formula & system & method & remark & result \\
\hline
gaseous Si(CF3)4 & name: tetrakis(trifluoromethyl)silane & ωB97X-D3(BJ) & - & zero-point energy 1.595 eV \\
gaseous Ni(vtms)(CO)2⁺ & doublet, cation of: dicarbonyl(vinyltrimethylsilane)nickel & ωB97X-D3(BJ) & - & zero-point energy 4.675 eV \\
gaseous BMe2(OSiH3)⁺ & doublet, cation of: dimethyl(siloxy)borane & ωB97X-D3(BJ) & - & zero-point energy 2.850 eV \\
gaseous H2NO⁺ & singlet, cation of: aminoxyl radical & ωB97X-D3(BJ) & - & zero-point energy 0.782 eV \\
gaseous ZrCpCl & name: chloro(cyclopentadienyl)zirconium & ωB97X-D3(BJ) & - & zero-point energy 2.307 eV \\
gaseous NbBr⁻ & sextet, anion of: niobium monobromide & ωB97X-D3(BJ) & a ground state's spin is unsure & zero-point energy 0.013 eV; harm. freq. 202 cm⁻¹ \\
gaseous SiEtF3 & name: ethyltrifluorosilane & ωB97X-D3(BJ) & - & zero-point energy 2.063 eV \\
gaseous Ru(NMe2)⁺ & quintet, cation of: (dimethylamido)ruthenium & ωB97X-D3(BJ) & a ground state's spin is unsure & zero-point energy 2.194 eV \\
gaseous MgF(OH)⁺ & doublet, cation of: fluoro(hydroxo)magnesium & ωB97X-D3(BJ) & - & zero-point energy 0.332 eV \\
gaseous AlOF⁺ & doublet, cation of: fluorooxoaluminium & ωB97X-D3(BJ) & - & zero-point energy 0.136 eV \\
gaseous SnEt2⁻ & doublet, anion of: diethyltin & ωB97X-D3(BJ) & - & zero-point energy 3.476 eV \\
gaseous NMe⁺ & doublet, rearranged, cation of: methylnitrogen & ωB97X-D3(BJ) & - & zero-point energy 0.991 eV; lowest harmonic frequency 580 cm⁻¹; largest harmonic wavenumber 3535 cm⁻¹ \\
gaseous RuCl2⁻ & quartet, anion of: ruthenium dichloride & ωB97X-D3(BJ) & - & zero-point energy 0.049 eV \\
gaseous Te(NH2)2⁻ & doublet, anion of: diamidotellurium & ωB97X-D3(BJ) & - & zero-point energy 1.326 eV; lowest harmonic frequency 135 cm⁻¹; largest harmonic wavenumber 3574 cm⁻¹ \\
gaseous ZnMe2(OMe2)⁺ & doublet, cation of: (dimethyl ether)dimethylzinc & ωB97X-D3(BJ) & - & zero-point energy 4.126 eV \\
gaseous ZrEt4⁺ & doublet, rearranged, cation of: tetraethylzirconium & ωB97X-D3(BJ) & - & zero-point energy 6.924 eV \\